Calculated properties

InGa<sub>6</sub>As<sub>5</sub>Bi<sub>2</sub> (Imm2, orthorhombic) | PET-MAD-S 1.6 (machine-learned potential) | shear modulus (Hill average): 31.19 GPa | Young's modulus (Hill average): 78.62 GPa | Poisson's ratio (Hill average): 0.261 | longitudinal speed of sound in a polycrystal: 3.993 km/s | transverse speed of sound in a polycrystal: 2.273 km/s | elastic Debye temperature: 253.7 K
ZrPd6Ga (Cmmm), Cmmm order | PET-OMat-S (machine-learned potential) | shear modulus (Hill average): 55.34 GPa | Young's modulus (Hill average): 148.2 GPa | highest zone-centre vibration of the computed cell: 209.2 cm⁻¹ | energy relative to the P4/mmm order: 34.67 meV/atom | Poisson's ratio (Hill average): 0.339 | longitudinal speed of sound in a polycrystal: 4.644 km/s
CO<sub>2</sub> (carbon dioxide) (P4<sub>2</sub>/mnm, tetragonal), at 4 GPa | LDA | shear modulus (Hill average): 14.01 GPa | Young's modulus (Hill average): 37.49 GPa | elastic constant C11: 43.70 GPa | elastic constant C12: 36.01 GPa | elastic constant C13: 33.30 GPa; vs expt.: CO2 (solid, Pa-3) at ambient pressure: Young's modulus 13.12 GPa (80 K)
HfW2CrN2 (P4mm) | MACE-MPA-0 (machine-learned potential) | shear modulus (Hill average): 103.9 GPa | Young's modulus (Hill average): 278.1 GPa | elastic constant C11: 438.7 GPa | elastic constant C12: 278.2 GPa | elastic constant C13: 191.8 GPa | elastic constant C33: 395.4 GPa
Ca2AlNbO6 (Fm-3m) | r²SCAN | shear modulus (Hill average): 115.5 GPa | Young's modulus (Hill average): 288.5 GPa | elastic constant C11: 348.6 GPa | elastic constant C12: 113.4 GPa | elastic constant C44: 114.1 GPa
Co<sub>4</sub>Fe<sub>3</sub>Pd (P-6m2, hexagonal) | MACE-MPA-0 (machine-learned potential) | shear modulus (Hill average): 51.24 GPa | Young's modulus (Hill average): 138.0 GPa | elastic constant C11: 226.3 GPa | elastic constant C12: 127.3 GPa | elastic constant C13: 95.03 GPa | elastic constant C33: 266.1 GPa
Sr<sub>2</sub>Ir<sub>4</sub>CuSb<sub>3</sub> (P-4m2, tetragonal) | SevenNet-l3i5 (machine-learned potential) | shear modulus (Hill average): 26.38 GPa | Young's modulus (Hill average): 73.41 GPa | elastic constant C11: 145.7 GPa | elastic constant C12: 71.95 GPa | elastic constant C13: 111.8 GPa | elastic constant C33: 165.2 GPa
Y<sub>2</sub>Sc<sub>2</sub>InN<sub>5</sub> (C2/m, monoclinic) | MACE-MPA-0 (machine-learned potential) | shear modulus (Hill average): 119.1 GPa | Young's modulus (Hill average): 291.1 GPa | highest zone-centre vibration of the computed cell: 581.7 cm⁻¹ | energy relative to the Imm2 order: -18.11 meV/atom | Poisson's ratio (Hill average): 0.222 | longitudinal speed of sound in a polycrystal: 7.612 km/s
LaO<sub>2</sub> (Fm-3m, cubic) | GGA-PBEsol (remark: doubtful: the cell is unstable against strain in DFT) | shear modulus (Hill average): 23.79 GPa | Young's modulus (Hill average): 67.13 GPa | elastic constant C11: 133.7 GPa | elastic constant C12: 121.2 GPa | elastic constant C44: 52.95 GPa | Poisson's ratio (Hill average): 0.411
MgZn<sub>2</sub>Se<sub>3</sub> (I-4m2, tetragonal) | SevenNet-l3i5 (machine-learned potential) | shear modulus (Hill average): 17.64 GPa | Young's modulus (Hill average): 47.43 GPa | elastic constant C11: 80.05 GPa | elastic constant C12: 26.63 GPa | elastic constant C13: 43.97 GPa | elastic constant C33: 68.25 GPa
ScNbP2 (P4/mmm) | PET-OMAD-S (machine-learned potential) | shear modulus (Hill average): 58.54 GPa | Young's modulus (Hill average): 152.5 GPa | elastic constant C11: 204.9 GPa | elastic constant C12: 138.2 GPa | elastic constant C13: 42.10 GPa | elastic constant C33: 303.0 GPa
NiMn<sub>2</sub>TiO<sub>6</sub> (R3, rhombohedral) | PET-OMat-S (machine-learned potential) | shear modulus (Hill average): 76.24 GPa | Young's modulus (Hill average): 197.9 GPa | elastic constant C11: 287.7 GPa | elastic constant C12: 125.8 GPa | elastic constant C13: 102.8 GPa | elastic constant C33: 239.5 GPa
C<sub>3</sub>Si<sub>3</sub>N<sub>8</sub> (P-6, hexagonal) | r²SCAN | shear modulus (Hill average): 176.8 GPa | Young's modulus (Hill average): 440.5 GPa | elastic constant C11: 583.4 GPa | elastic constant C12: 231.2 GPa | elastic constant C13: 93.47 GPa
ZrFePd2 (I4/mmm) | EAM (force field) | shear modulus (Hill average): 36.54 GPa | Young's modulus (Hill average): 102.7 GPa | elastic constant C11: 198.4 GPa | elastic constant C12: 182.2 GPa | elastic constant C13: 161.2 GPa | elastic constant C33: 223.2 GPa
Li<sub>2</sub>YScTe<sub>4</sub> (P-1, triclinic) | SevenNet-l3i5 (machine-learned potential) | shear modulus (Hill average): 20.35 GPa | Young's modulus (Hill average): 52.51 GPa | highest zone-centre vibration of the computed cell: 238.1 cm⁻¹ | energy relative to the P2/m order: 29.06 meV/atom | Poisson's ratio (Hill average): 0.290 | longitudinal speed of sound in a polycrystal: 3.707 km/s
Sb<sub>2</sub>S<sub>2</sub>Se (R-3m, rhombohedral) | LDA (remark: doubtful: it relaxed to a cell whose proportions differ from the given one's by over 8%) | shear modulus (Hill average): 32.65 GPa | Young's modulus (Hill average): 80.94 GPa | elastic constant C11: 107.6 GPa | elastic constant C12: 32.41 GPa | elastic constant C13: 34.07 GPa | elastic constant C33: 63.66 GPa
V<sub>4</sub>C<sub>2</sub>SnGe (P-6m2, hexagonal) | GGA-PBEsol | shear modulus (Hill average): 100.6 GPa | Young's modulus (Hill average): 255.4 GPa | elastic constant C11: 303.6 GPa | elastic constant C12: 118.0 GPa | elastic constant C13: 129.6 GPa | elastic constant C33: 301.4 GPa
Pd<sub>4</sub>CuAg (C2/m, monoclinic) | PET-OMAD-S (machine-learned potential) | shear modulus (Hill average): 49.55 GPa | Young's modulus (Hill average): 135.7 GPa | Poisson's ratio (Hill average): 0.369 | longitudinal speed of sound in a polycrystal: 4.561 km/s | transverse speed of sound in a polycrystal: 2.079 km/s | elastic Debye temperature: 286.7 K
Mg3Y4Co2 (P2/m) | SevenNet-0 (machine-learned potential) | shear modulus (Hill average): 16.66 GPa | Young's modulus (Hill average): 44.91 GPa | Poisson's ratio (Hill average): 0.348 | longitudinal speed of sound in a polycrystal: 4.125 km/s | transverse speed of sound in a polycrystal: 1.990 km/s | elastic Debye temperature: 231.0 K
ScPt<sub>7</sub> (Fm-3m, cubic) | PET-OMAD-S (machine-learned potential) | shear modulus (Hill average): 79.24 GPa | Young's modulus (Hill average): 214.5 GPa | elastic constant C11: 314.5 GPa | elastic constant C12: 208.4 GPa | elastic constant C44: 103.7 GPa | Poisson's ratio (Hill average): 0.353
AuGe4P2 (C2/m) | SevenNet-0 (machine-learned potential) | shear modulus (Hill average): 15.04 GPa | Young's modulus (Hill average): 41.70 GPa | Poisson's ratio (Hill average): 0.387 | longitudinal speed of sound in a polycrystal: 3.532 km/s | transverse speed of sound in a polycrystal: 1.518 km/s | elastic Debye temperature: 188.2 K
Ir<sub>8</sub>Ge (I4/mmm, tetragonal) | SevenNet-l3i5 (machine-learned potential) | shear modulus (Hill average): 97.23 GPa | Young's modulus (Hill average): 266.5 GPa | elastic constant C11: 488.5 GPa | elastic constant C12: 227.4 GPa | elastic constant C13: 302.1 GPa | elastic constant C33: 453.0 GPa
Zr<sub>2</sub>PdCu<sub>3</sub>Al<sub>2</sub> (P3m1, trigonal) | EAM (force field) | shear modulus (Hill average): 13.05 GPa | Young's modulus (Hill average): 37.58 GPa | elastic constant C11: 114.6 GPa | elastic constant C12: 109.6 GPa | elastic constant C13: 79.48 GPa | elastic constant C33: 173.8 GPa
Ni<sub>7</sub>AuSn<sub>8</sub> (P-3m1, trigonal) | SevenNet-0 (machine-learned potential) | shear modulus (Hill average): 22.34 GPa | Young's modulus (Hill average): 62.35 GPa | elastic constant C11: 115.3 GPa | elastic constant C12: 90.02 GPa | elastic constant C13: 81.92 GPa | elastic constant C33: 168.8 GPa
WVSi<sub>4</sub>C<sub>6</sub> (P3m1, trigonal) | SevenNet-0 (machine-learned potential) | shear modulus (Hill average): 71.15 GPa | Young's modulus (Hill average): 191.8 GPa | elastic constant C11: 290.9 GPa | elastic constant C12: 138.3 GPa | elastic constant C13: 166.7 GPa | elastic constant C33: 398.2 GPa
HfMo2Sn (P21/m) | PET-OMat-S (machine-learned potential) | shear modulus (Hill average): 52.29 GPa | Young's modulus (Hill average): 141.0 GPa | Poisson's ratio (Hill average): 0.348 | longitudinal speed of sound in a polycrystal: 4.567 km/s | transverse speed of sound in a polycrystal: 2.204 km/s | elastic Debye temperature: 277.1 K
RbNaRuF<sub>6</sub> (P312, trigonal) | GGA-PBEsol | shear modulus (Hill average): 8.98 GPa | Young's modulus (Hill average): 23.73 GPa | elastic constant C11: 37.30 GPa | elastic constant C12: 20.69 GPa | elastic constant C13: 15.58 GPa | elastic constant C33: 26.56 GPa
In<sub>5</sub>AlSb<sub>6</sub> (C222, orthorhombic) | PET-MAD-S 1.6 (machine-learned potential) | shear modulus (Hill average): 21.17 GPa | Young's modulus (Hill average): 54.74 GPa | Poisson's ratio (Hill average): 0.293 | Vickers hardness (empirical estimate): 3.196 GPa | longitudinal speed of sound in a polycrystal: 3.653 km/s | transverse speed of sound in a polycrystal: 1.976 km/s
Fr2HfF6 (P-3m1) | PET-MAD-S 1.6 (machine-learned potential) | shear modulus (Hill average): 9.23 GPa | Young's modulus (Hill average): 23.88 GPa | elastic constant C11: 35.28 GPa | elastic constant C12: 17.21 GPa | elastic constant C13: 14.17 GPa | elastic constant C33: 20.51 GPa
Nb<sub>5</sub>MnIr<sub>4</sub> (P4/mmm, tetragonal) | PET-OMat-S (machine-learned potential) (remark: doubtful: the cell is unstable against strain in DFT) | shear modulus (Hill average): 58.26 GPa | Young's modulus (Hill average): 161.5 GPa | elastic constant C11: 379.2 GPa | elastic constant C12: 131.6 GPa | elastic constant C13: 182.7 GPa | elastic constant C33: 383.2 GPa
TiSn<sub>2</sub> (Fddd, orthorhombic) | PET-OMat-S (machine-learned potential) | shear modulus (Hill average): 37.85 GPa | Young's modulus (Hill average): 94.93 GPa | Poisson's ratio (Hill average): 0.254 | longitudinal speed of sound in a polycrystal: 4.061 km/s | transverse speed of sound in a polycrystal: 2.332 km/s | elastic Debye temperature: 272.4 K
Pt<sub>2</sub>GeSi<sub>2</sub> (P6<sub>3</sub>/mmc, hexagonal) | MACE-MPA-0 (machine-learned potential) | shear modulus (Hill average): 41.04 GPa | Young's modulus (Hill average): 113.2 GPa | elastic constant C11: 188.2 GPa | elastic constant C12: 135.7 GPa | elastic constant C13: 121.4 GPa | elastic constant C33: 290.6 GPa